formula, symmetry, case, method, remark, result
ZrCoZn, P21/m, -, DFT-PBEsol, -, electronic density of states near the Fermi level (within about 0.4 eV) 0.637 states/eV per atom
cubic TaCo2, "Fd-3m, no. 227", "As dopant on a Co site, 1/16 substitution", DFT-PBEsol, -, electronic density of states near the Fermi level (within about 0.4 eV) 1.286 states/eV per atom; total magnetic moment per cell 0.000 μ_B; largest local spin magnetic moment μ_spin 0.000 μ_B
hexagonal PtNi6Sn, "P-6m2, no. 187", "neutral O in an interstitial position, 24 atoms/cell", DFT (r2SCAN), -, electronic density of states near the Fermi level (within about 0.4 eV) 1.030 states/eV per atom; spin polarization ratio near the Fermi energy -43.60 %; largest local spin magnetic moment μ_spin 0.544 μ_B
hexagonal Mg4Pt2GaSi, "P-6m2, no. 187", -, revTPSS, -, electronic density of states near the Fermi level (within about 0.4 eV) 0.191 states/eV per atom
trigonal NaBa3Ru2O9, "P-3m1, no. 164", "Cs dopant on a Ba site (site 1 of 2), 1/6 substitution", r2SCAN+SOC, -, electronic density of states near the Fermi level (within about 0.4 eV) 0.598 states/eV per atom
monoclinic Ba3Au2Ge4, "C2/m, no. 12", "neutral He in an interstitial position, 27 atoms/cell", GAM, -, electronic density of states near the Fermi level (within about 0.4 eV) 0.506 states/eV per atom
MnFePt4Ga2, P4/mmm, "Al substituting for Fe, 1 in 4", DFT (r2SCAN), doubtful, electronic density of states near the Fermi level (within about 0.4 eV) 0.352 states/eV per atom; total magnetic moment per cell 28.49 μ_B
tetragonal Ca2Zn2In, "P4/mbm, no. 127", "neutral O in an interstitial position, 30 atoms/cell", r2SCAN+D4, -, electronic density of states near the Fermi level (within about 0.4 eV) 0.495 states/eV per atom